crystal	space group	theory	result
orthorhombic GaInF4	Cmcm	r2SCAN	B 38.5 GPa
tetragonal NpCs4O5	I4/m	r2SCAN+rVV10	m_e* 0.94 m0
orthorhombic Al3Ga3Zr2	Pmmm	r2SCAN	average QTAIM atomic volume of Zr 15.6 Å^3; average QTAIM atomic volume of Ga 19.6 Å^3; average QTAIM atomic volume of Al 15.3 Å^3
NaPbYCl6	P-31c	HSE06	computed bandgap 4.93 eV
monoclinic PZT 60/40 (Pb5Zr3Ti2O15)	Cm	r2SCAN shifted to the HSE06 gap	lowest photon energy with direct absorption coefficient α_dir ≥ 1 μm⁻¹ 3.95 eV; computed optical absorption onset relative to E_g 0.09 eV; lowest photon energy with direct absorption coefficient α_dir ≥ 10 μm⁻¹ 4.50 eV; α_direct at λ = 589 nm 0.00 per μm; limiting efficiency of a 0.5-micrometre-thick solar cell based on the direct absorption spectrum 0.1 %
monoclinic K4CrO10N2	P2_1/c	HSE06	computed direct band gap 4.74 eV; computed fundamental gap including spin–orbit effects 4.73 eV
SrScIrO6	P312	r2SCAN	average net Bader charge per Sr atom 1.70 e; average net Bader charge per Sc atom 2.10 e; average net Bader charge per Ir atom 2.45 e; average net Bader charge per O atom -1.04 e
monoclinic ZrAu2RbCsTe4	P2	r2SCAN+rVV10	average QTAIM atomic volume of Cs 37.1 Å^3; average QTAIM atomic volume of Rb 29.9 Å^3; average QTAIM atomic volume of Au 28.2 Å^3; average QTAIM atomic volume of Zr 16.2 Å^3; average QTAIM atomic volume of Te 41.8 Å^3